Computed values

BaLa2Ru (R3m) by r2SCAN meta-GGA (remark: doubtful) => mean carrier speed at the Fermi energy 2.812 10⁵ m/s
Ca2AgIn (P4/mmm) by HSE06 hybrid DFT (remark: doubtful) => mean carrier speed at the Fermi energy 5.818 10⁵ m/s
Hf2RhNi (P4/mmm) by HISS (remark: doubtful) => mean carrier speed at the Fermi energy 4.731 10⁵ m/s
SrPd (R-3m) by vdW-DF-C09 (remark: doubtful) => mean carrier speed at the Fermi energy 2.589 10⁵ m/s
4H-Au (P63/mmc), started as P63/mmc by r2SCAN meta-GGA (remark: doubtful) => mean carrier speed at the Fermi energy 14.12 10⁵ m/s, total energy with respect to the face-centered cubic phase 1.43 meV/atom
Pt3Cd (Pm-3m) by SG4 (remark: doubtful) => mean carrier speed at the Fermi energy 3.961 10⁵ m/s
NiAs-type vanadium phosphide, started as NiAs type by DFT-LDA (remark: doubtful) => mean carrier speed at the Fermi energy 2.438 10⁵ m/s
LaCo2Ag (P4/mmm) by r2SCAN meta-GGA => mean carrier speed at the Fermi energy 4.140 10⁵ m/s
SrCa2Cd (P4mm) by HSE06 hybrid DFT (remark: doubtful) => mean carrier speed at the Fermi energy 4.475 10⁵ m/s
W2RuNi (Pmm2), +2% uniaxial strain along [001] by r2SCAN meta-GGA => mean carrier speed at the Fermi energy 3.516 10⁵ m/s, strain energy Es 5.277 meV/atom, axial stress under uniaxial loading (tensile positive) 6.226 GPa
ordered HfZn0.5Cd0.5 (P4/mmm) by optB88-vdW => mean carrier speed at the Fermi energy 3.799 10⁵ m/s
LaCuTe (P-6m2) by r2SCAN meta-GGA (remark: doubtful) => mean carrier speed at the Fermi energy 3.560 10⁵ m/s